Crystal	Symmetry	System	Method	Remark	Result
monoclinic ordered Sb2Se0.5Te2.5	C2/m	(0 1 0)-oriented surface, 8.5 Å film	HSE06	-	IP 5.09 eV
trigonal PtSeTe	P3m1	(11-20)-oriented surface, 3.9 Å film	PBE	-	surface formation energy 0.46 J m⁻²
monoclinic ordered GaAs0.75Sb0.25	Cm	-	PBEsol	-	V/N 24.4 Å^3/atom
rhombohedral TaLi2SbO6	R-3	-	PBE	-	C13 102.0 GPa; C33 279.0 GPa; C44 121.2 GPa; isotropic Poisson ratio (VRH) 0.219; polycrystalline P-wave velocity 6.732 km s⁻¹; polycrystalline transverse sound velocity 4.038 km s⁻¹
cubic Cu2Na	Fd-3m	zirconium dopant on a sodium site (Zr(Na)), 1 in 8	PBEsol+SOC	-	density of states N(E) averaged over approximately EF ± 0.4 eV 0.379 states/eV per atom
face-centered cubic palladium	-	iridium at a substitutional site (Ir(Pd)), 1 in 27	PBEsol	-	ΔE_sub 0.49 eV
monoclinic Ge2BiSb3Te8	Cm	nanosheet, 1 layer	rev-vdW-DF2	-	average nearest-neighbour interatomic distance 2.973 Å; out-of-plane distance between the outermost atoms 11.24 Å; lattice parameter along the a axis 4.254 Å; length of lattice vector b 7.369 Å
monoclinic ordered InTe0.25Se0.5S0.25	Pm	-	MACE-MPA-0+D3(BJ) (machine-learned potential)	-	VRH shear modulus G 13.20 GPa; VRH Young's modulus 33.30 GPa; maximum zone-centre vibrational frequency of the computational cell 254.3 1/cm; E_mix (ref. In4Se3S and In4Te3S, both Pm) 6.172 meV per atom; isotropic Poisson ratio (VRH) 0.261
tetragonal Al2Ru2LaB	P4/mmm	manganese dopant on a ruthenium site (Mn(Ru)), 1 in 8	rev-vdW-DF2	-	density of states N(E) averaged over approximately EF ± 0.4 eV 0.486 states/eV per atom; M_tot per cell 0.003 Bohr magnetons; largest atomic spin magnetic moment 0.005 Bohr magnetons
Sn3GeSi8	C2	-	LDA	doubtful: it relaxed to a cell whose proportions differ from the given one's by over 8%	hole effective mass mh* harmonically averaged over directions 0.175 m₀; E_mix (ref. GeSi2 and SnSi2, both I-4m2) 7.251 meV per atom
C15 MgZn2	Fd-3m	neutral H interstitial, 24-atom cell	PBE	-	density of states N(E) averaged over approximately EF ± 0.4 eV 0.286 states/eV per atom
rhombohedral AlMg3Si8	R-3m	-	PET-OMat-S (machine-learned potential)	-	VRH shear modulus G 36.58 GPa; VRH Young's modulus 91.72 GPa; C11 127.7 GPa; C12 42.49 GPa; C13 29.11 GPa; C33 106.2 GPa
monoclinic SiGeN2O	P21	(1 0 0)-oriented surface, 14.3 Å film	LDA	-	computed electronic band gap 3.13 eV
trigonal InTaSe2	P3m1	neutral indium vacancy defect (v(In)), 36-atom cell	PBEsol	-	mean outward displacement of first-shell atoms from the defect site -0.046 Å; largest host-atom relaxation distance 0.072 Å
Al5P3As2	R3m	Sn substituting for As (site 1 of 2), 1 in 6	r2SCAN+rVV10	doubtful: it includes the strain energy of another functional's geometry	ΔE_sub 2.91 eV
cubic trimagnesium diphosphide (Mg3P2)	Pn-3m	(1 1 1)-oriented surface, 10.4 Å film	PET-MAD-S 1.6 (machine-learned potential)	-	surface formation energy 0.51 J m⁻²